Simulation summary

| Formula | Symmetry | Case | Theory | Remark | Result |
|---|---|---|---|---|---|
| ZrPtSi2 | Pmn21 | neutral point defect Va_Si (next to 4 Pt, 3 Si and 3 Zr), supercell size: 32 atoms | PBEsol | - | mean density of states in a window of roughly ±0.4 eV centred on EF 0.360 states/eV per atom |
| Cd5In3 | P3m1 | point defect Mg_Cd (site 4 of 5), x_Mg = 20% | PBEsol | - | mean density of states in a window of roughly ±0.4 eV centred on EF 0.397 states/eV per atom |
| FeSi-type PtGa | - | neutral point defect Va_Ga, supercell size: 32 atoms | r²SCAN | doubtful | mean density of states in a window of roughly ±0.4 eV centred on EF 0.348 states/eV per atom |
| CuIn2Al3O8 | P1 | - | r²SCAN | doubtful | mean density of states in a window of roughly ±0.4 eV centred on EF 0.096 states/eV per atom; degree of spin polarisation around EF -28.14 % |
| L12 Ag3Au | Pm-3m | - | PBEsol | - | mean density of states in a window of roughly ±0.4 eV centred on EF 0.269 states/eV per atom; polycrystalline shear modulus in the Voigt-Reuss-Hill approximation 35.66 GPa; E_Hill 98.21 GPa; highest phonon frequency at q = 0 for the cell used in the calculation 173.0 cm^-1; mixing energy relative to Ag and Au in the Fm-3m structure -45.04 meV atom⁻¹; ν_VRH 0.377 |
| AgAl6 | C2/m | - | LDA | - | mean density of states in a window of roughly ±0.4 eV centred on EF 0.394 states/eV per atom |
| PtSeTe | Cm | point defect Sb_Te (site 1 of 3), on 1 of 9 sublattice sites | PBEsol | - | mean density of states in a window of roughly ±0.4 eV centred on EF 0.343 states/eV per atom |
| VOBr | - | sheet | PBE | - | mean density of states in a window of roughly ±0.4 eV centred on EF 0.759 states/eV per atom; degree of spin polarisation around EF 99.94 %; maximum local spin moment 1.520 μ_B |
| Co2NiSi6 | P-3m1 | Mn substituting for Co, 25% Mn | PBEsol | - | mean density of states in a window of roughly ±0.4 eV centred on EF 0.335 states/eV per atom; degree of spin polarisation around EF -11.59 %; maximum local spin moment 1.349 μ_B |
| Mg3Bi | Pm-3m | point defect Cd_Bi, x_Cd = 25% | LDA | - | mean density of states in a window of roughly ±0.4 eV centred on EF 0.416 states/eV per atom |
| AcH2 | Fm-3m | - | r²SCAN+D3(BJ)-ATM | - | mean density of states in a window of roughly ±0.4 eV centred on EF 0.274 states/eV per atom |
| Fe6PtPd | P4/mmm | neutral point defect Pt_Pd, supercell size: 32 atoms | r²SCAN | - | mean density of states in a window of roughly ±0.4 eV centred on EF 0.833 states/eV per atom; degree of spin polarisation around EF -71.25 %; total magnetization of the cell 72.64 μ_B; maximum local spin moment 3.031 μ_B |
| alpha-MoB (110) surface | - | 5.5 Å thick film | PBEsol | - | mean density of states in a window of roughly ±0.4 eV centred on EF 0.551 states/eV per atom |
| TaN | P63/mmc | - | PBEsol | - | mean density of states in a window of roughly ±0.4 eV centred on EF 0.158 states/eV per atom |
| InBP2 | R3m | point defect Hg_In, on 1 of 7 sublattice sites | r²SCAN | - | mean density of states in a window of roughly ±0.4 eV centred on EF 0.130 states/eV per atom |
| Ca3Au | Pnma | - | LDA (VWN) | - | mean density of states in a window of roughly ±0.4 eV centred on EF 0.860 states/eV per atom |
| AlVC2 | P3m1 | point defect Ti_V (5-fold site), +2% biaxial strain in the (0001) plane (indexed on the ordered cell), 1 in 8 | PBEsol | - | mean density of states in a window of roughly ±0.4 eV centred on EF 0.321 states/eV per atom |
| 1T-PtSe2 | P-3m1 | - | vdW-DF-cx | - | mean density of states in a window of roughly ±0.4 eV centred on EF 0.264 states/eV per atom |
| ZrSc2Ru3P3 | Amm2 | - | rSCAN | - | mean density of states in a window of roughly ±0.4 eV centred on EF 0.421 states/eV per atom |
| Si2CGe | P3m1 | point defect Sb_Si (3-fold site), on 1 of 18 sublattice sites | PBE | - | mean density of states in a window of roughly ±0.4 eV centred on EF 0.159 states/eV per atom |
| AgCu2Sn | Pmm2 | point defect Zn_Sn (site 2 of 2), x_Zn = 12.5% | WC | - | mean density of states in a window of roughly ±0.4 eV centred on EF 0.268 states/eV per atom |
| Hf2CN | P4/mmm | neutral point defect Va_Hf (next to 2 C and 4 N), supercell size: 32 atoms | PBEsol | - | mean density of states in a window of roughly ±0.4 eV centred on EF 0.184 states/eV per atom |
| AgAl5 | P2/m | B substituting for Al (next to 1 Ag and 11 Al), 1 in 30 | r²SCAN | - | mean density of states in a window of roughly ±0.4 eV centred on EF 0.323 states/eV per atom |
| Si3C | P-4m2 | - | PBE | - | mean density of states in a window of roughly ±0.4 eV centred on EF 0.142 states/eV per atom |
| TaNbC | P2/m | neutral point defect Va_C (next to 4 Nb and 2 Ta), supercell size: 24 atoms | LDA | - | mean density of states in a window of roughly ±0.4 eV centred on EF 0.550 states/eV per atom |
| Mo3ReS8 | Pmm2 | point defect As_S (site 3 of 4), x_As = 12.5% | rev-vdW-DF2 | - | mean density of states in a window of roughly ±0.4 eV centred on EF 0.020 states/eV per atom |
| TiMoTe4 | - | sheet | PBEsol | - | mean density of states in a window of roughly ±0.4 eV centred on EF 0.697 states/eV per atom |
| W2C | Pbcn | - | PBEsol | - | mean density of states in a window of roughly ±0.4 eV centred on EF 0.475 states/eV per atom |
| AlBNAs | P1 | neutral point defect Va_N, supercell size: 36 atoms | r²SCAN | - | mean density of states in a window of roughly ±0.4 eV centred on EF 0.143 states/eV per atom |
| NbWTe4 | Pmn21 | - | r²SCAN | - | mean density of states in a window of roughly ±0.4 eV centred on EF 0.349 states/eV per atom |
| LaCu2Ge2 | I4/mmm | - | PBE | - | mean density of states in a window of roughly ±0.4 eV centred on EF 0.285 states/eV per atom |
| TaZrSe4 | C2/c | - | LAK | - | mean density of states in a window of roughly ±0.4 eV centred on EF 0.377 states/eV per atom |